Computed values

| compound | system | method | result |
|---|---|---|---|
| clean Al(111) | ordered monolayer of the thiol C12H23F3S (R-SH → RS* + ½ H2, R = 12,12,12-trifluorododecyl), 3.63 molecules per nm², 1 per cell | rev-vdW-DF2 | number of gauche dihedrals in the tail chains 0 per cell; mean count of surface attachment bonds 2 per molecule; mean d(S_mol–Al_surf) 2.44 Å |
| clean Nb(110) | ordered monolayer of the amine C8H19N (R-NH2 → RNH2*, R = octyl), 4.34 molecules per nm², 1 per cell | rev-vdW-DF2 | number of gauche dihedrals in the tail chains 0 per cell; mean count of surface attachment bonds 1 per molecule; bond distance between the adsorbate N and the surface Nb 2.37 Å |
| bare Pt(111) | ordered monolayer of the phosphonic acid C8H19O3P (R-PO(OH)2 → RPO3H* + ½ H2, R = octyl), 3.75 molecules per nm², 1 per cell | rev-vdW-DF2 | number of gauche dihedrals in the tail chains 0 per cell; mean count of surface attachment bonds 2 per molecule; mean d(O_mol–Pt_surf) 2.17 Å |
| theta-TaN(0001) terminated by Ta | ordered monolayer of the amine C4H11N (R-NH2 → RNH2*, R = butyl), 4.48 molecules per nm², 1 per cell | rev-vdW-DF2 | number of gauche dihedrals in the tail chains 0 per cell; mean count of surface attachment bonds 1 per molecule; bond distance between the adsorbate N and the surface Ta 2.32 Å |